Q: What does r2SCAN give for the (0001) surface of V12Al3C8 (space group P63/mcm)?
A: The surface energy γ is 2.49 J/m².

Q: What does QSGW give for barium bismuth oxide (BaBi2O4) (space group C2/m, no. 12)?
A: The calculated band gap is 5.19 eV.

Task: estimate the r2SCAN+rVV10 result for ilmenite BiNaO3 (space group R-3, no. 148).
Answer: CB to CB+1 separation ΔE at the CBM k-point 2.49 eV, closest approach in energy of the top valence band to the next lower band around the VBM 0.00 eV, lowest hole effective mass in any crystal direction 10.08 m0, highest hole effective mass in any crystal direction 15.94 m0, energy separation between the VBM and the opposite-spin valence band edge 0.00 eV and VB1–VB2 splitting at the VBM 0.13 eV

Task: estimate the r2SCAN+rVV10 result for LiCN5H2 (space group P21/c, no. 14).
Answer: crystal density 1.82 g/cm^3, energy above the convex hull of competing phases 122 meV atom⁻¹ and cohesive energy per atom 4.45 eV/atom

Task: estimate the derived from HSE06, and from the study of doping limits (r2SCAN, against HSE06's band edges) result for scandium indium sulfide (ScIn3S6) (space group I41/amd, no. 141).
Answer: energy span from the hole-doping limit to the electron-doping limit 1.20 eV

Task: estimate the r2SCAN result for a (101) slab of ScCu3 intermetallic (space group I4/mmm, no. 139).
Answer: work function φ 3.27 eV

Q: What does r2SCAN+rVV10 give for YSb3Te6 (space group R3m, no. 160)?
A: The crystal density is 6.12 g/cm^3, the energy above the convex hull of competing phases is 15 meV atom⁻¹ and the cohesive energy per atom is 3.28 eV/atom.

Task: estimate the r2SCAN result for calcium zirconium arsenide (CaZrAs2) (space group R-3m, no. 166).
Answer: crystal density 5.05 g/cm^3, energy above the convex hull of competing phases -97 meV atom⁻¹, cohesive energy per atom 4.79 eV/atom and density of states at the Fermi level 0.12 per eV per atom